Calculated properties

Formula, System, Functional, Remark, Calculated band gap (counting any defect levels) [eV]
NaCl-type AlN with 16.7% Zn and 8.33% V substitution on the cation sublattice, "σ = 0, single SQS configuration, Al36Zn8V4N48", HSE06 on r2SCAN+rVV10 geometries, this method missed its lab check, 1.36